Calculated properties

| Crystal | Space group | Case | Theory | Remark | Result | measured |
|---|---|---|---|---|---|---|
| MgZnO2 | P3m1 | -1% biaxial strain in the (0001) plane | DFT-PBE | - | volume 12.2 Å³ per atom | - |
| zinc blende ZnS | F-43m | - | Stillinger-Weber (force field) | - | isotropic shear modulus μ (Hill approximation) 21.84 GPa; Hill Young's modulus EH 59.99 GPa; C11 104.6 GPa; C12 66.18 GPa; C44 23.81 GPa; ν_VRH 0.373 | shear modulus 32.3 GPa (sphalerite, isotropic polycrystalline average), Young's modulus 74 GPa (polycrystal, CVD, treated at high temperature and pressure), C11 104.6 GPa (cubic, 293 K), C12 64.6 GPa (cubic), C44 46.3 GPa (zinc blende), Poisson's ratio 0.29 (sphalerite, CVD material) |
| PbSnTi2O6 | P4/mmm | - | MACE-MPA-0 (machine-learned potential) | without LO-TO splitting | ω_max(Γ) 645 1/cm | - |
| Hf2S2TeSe | P3m1 | +1.2% biaxial strain in the (0001) plane | PBE+D3(BJ) | - | volume 24.4 Å³ per atom | - |
| Ba2ZrTiO6 | Pmm2 | -1.5% biaxial strain in the (001) plane | DFT-PBE | - | longest O–neighbour distance in the first coordination sphere 2.212 Å; relative change in the (001) interplanar spacing 1.508 % | - |
| SnGe2Se3 | P-3m1 | +1% biaxial strain in the (0001) plane | DFT-PBE | - | relative change in the (0001) interplanar spacing -0.847 % | - |
| Hf2Cr3B6 | Cmmm | - | DFT-PBE | - | magnetization M 0.00 Bohr magnetons per atom | - |
| AuCuCl2 | R3m | at 1.5 GPa | DFT-PBE | - | volume 21.3 Å³ per atom | - |